Computed values

YGaF6 in C2/m
functional: r2SCAN+rVV10
⟨q_Bader⟩(Y): 2.45 e
⟨q_Bader⟩(Ga): 2.21 e
⟨q_Bader⟩(F): -0.78 e

AuHfZn4 in P6/mmm, #191
functional: r²SCAN
formation energy from the elements: -0.24 eV/atom